First-principles data

- OH-terminated amorphous SiO₂ (4.1 OH nm⁻²), reaction O-H* + Mo(cht)(CO)3 → O-Mo(CO)3(cht·H)* (Mo(cht)(CO)3 = tricarbonyl(cycloheptatriene)molybdenum) at a full inhibitor layer of butylphosphonic acid (bound by BuPO3H2 + OH* → PC4H10O3* + H2O; 3.4 per nm²), surface cell area 1.45 nm²: r²SCAN+rVV10 (remark: an unconfirmed saddle; one patch of a glass that a learned potential made; the slab has a lower form) Bader charge on the reacting O atom in the transition state -1.51 e, Bader charge on the reacting H atom in the transition state 0.43 e, Bader charge on the reacting Mo atom in the transition state 1.49 e, Bader charge on the reacting C atom in the transition state -0.33 e